First-principles data

r2SCAN gives KBOF$_2$ (#14) an electrons per atom (filled shells, F 2p) of 5.6 and a band centre from the valence band top (filled shells, F 2p) of -3.35 eV.
HSE06 predicts that Li2MgPt2O6 (C2/m) has a theoretical band gap of 3.75 eV.